Simulation summary

| formula | case | method | remark | vertical defect level above the valence band edge of amorphous Y$_2$O$_3$, charge state -1 to -2 [eV] | relaxation energy after the vertical transition from charge -1 to -2 [eV] | vertical defect level above the valence band edge of amorphous Y$_2$O$_3$, charge state -2 to -1 [eV] | relaxation energy after the vertical transition from charge -2 to -1 [eV] | ΔQ (-1/-2) [amu^½ Å] |
|---|---|---|---|---|---|---|---|---|
| an O vacancy near the interface of amorphous Y2O3 on amorphous SiO2 | 2.7 Å into the amorphous Y2O3 from interface 1, at a site bonded to 4 Y | hybrid DFT (HSE06) | one site in one model; the glass itself may hold the carrier; not converged with the cell's size; this method missed its lab check; includes rebonding | 5.73 | 0.71 | 4.28 | 0.74 | 6.3 |